Computed values

At the DD-RSH-CAM with spin-orbit coupling level, orthorhombic CaHfO3 (Pnma) shows a calculated DD-RSH-CAM minimum direct gap minus fundamental gap of 0.00 eV.
At the DD-RSH-CAM with spin-orbit coupling level, La2O5Zn2 (#62) shows a calculated DD-RSH-CAM minimum direct gap minus fundamental gap of 0.00 eV.
According to DD-RSH-CAM with spin-orbit coupling, AlAsSZn (#25) has a calculated DD-RSH-CAM minimum direct gap minus fundamental gap of 0.14 eV.
At the DD-RSH-CAM with spin-orbit coupling level, In2S3 (#109) shows a calculated DD-RSH-CAM minimum direct gap minus fundamental gap of 0.00 eV.
According to DD-RSH-CAM with spin-orbit coupling, phoenicochroite (CrO5Pb2) has a calculated DD-RSH-CAM minimum direct gap minus fundamental gap of 0.35 eV.
According to DD-RSH-CAM with spin-orbit coupling, O6Sn2Zr (#162) has a calculated DD-RSH-CAM minimum direct gap minus fundamental gap of 0.00 eV.
At the DD-RSH-CAM with spin-orbit coupling level, Bi2O9Si3 (#176) shows a calculated DD-RSH-CAM minimum direct gap minus fundamental gap of 0.00 eV.
At the DD-RSH-CAM with spin-orbit coupling level, CaO4W (#88) shows a calculated DD-RSH-CAM minimum direct gap minus fundamental gap of 0.00 eV.
According to DD-RSH-CAM with spin-orbit coupling, CdCu2S3SeSi (#8) has a calculated DD-RSH-CAM minimum direct gap minus fundamental gap of 0.00 eV.
At the DD-RSH-CAM with spin-orbit coupling level, TiSn2O6 (P42/mnm) shows a calculated DD-RSH-CAM minimum direct gap minus fundamental gap of 0.00 eV.
According to DD-RSH-CAM with spin-orbit coupling, Lu2Sn2O7 (Fd-3m) has a calculated DD-RSH-CAM minimum direct gap minus fundamental gap of 0.00 eV.
At the DD-RSH-CAM with spin-orbit coupling level, KLaNb2O7 (Amm2) shows a calculated DD-RSH-CAM minimum direct gap minus fundamental gap of 0.22 eV.
At the DD-RSH-CAM level, Mg2O4Ti (#12) shows a calculated DD-RSH-CAM minimum direct gap minus fundamental gap of 0.00 eV.
According to DD-RSH-CAM with spin-orbit coupling, Li5AsSe4Br2 (Amm2) has a calculated DD-RSH-CAM minimum direct gap minus fundamental gap of 0.10 eV.
At the DD-RSH-CAM with spin-orbit coupling level, AlLiTe2 (#122) shows a calculated DD-RSH-CAM minimum direct gap minus fundamental gap of 0.00 eV.
According to DD-RSH-CAM with spin-orbit coupling, ordered Mg0.75Zn0.25O (#221) has a calculated DD-RSH-CAM minimum direct gap minus fundamental gap of 0.83 eV.
At the DD-RSH-CAM level, Li2O5Si2 (#37) shows a calculated DD-RSH-CAM minimum direct gap minus fundamental gap of 0.12 eV.
According to DD-RSH-CAM with spin-orbit coupling, cubic perovskite O3SnSr has a calculated DD-RSH-CAM minimum direct gap minus fundamental gap of 0.76 eV.
According to DD-RSH-CAM with spin-orbit coupling, Ba2ZnMoO6 (Fm-3m) has a calculated DD-RSH-CAM minimum direct gap minus fundamental gap of 0.06 eV.
At the DD-RSH-CAM with spin-orbit coupling level, Al5As3Se3 (#8) shows a calculated DD-RSH-CAM minimum direct gap minus fundamental gap of 0.11 eV.
At the DD-RSH-CAM with spin-orbit coupling level, ordered In0.75Al0.25Sb (#215) shows a calculated DD-RSH-CAM minimum direct gap minus fundamental gap of 0.00 eV.
According to DD-RSH-CAM, AlNaP2S6 (#43) has a calculated DD-RSH-CAM minimum direct gap minus fundamental gap of 0.06 eV.
At the DD-RSH-CAM with spin-orbit coupling level, Al2O11Te4 (#14) shows a calculated DD-RSH-CAM minimum direct gap minus fundamental gap of 0.07 eV.
According to DD-RSH-CAM with spin-orbit coupling, BaNb2O6 (#55) has a calculated DD-RSH-CAM minimum direct gap minus fundamental gap of 0.55 eV.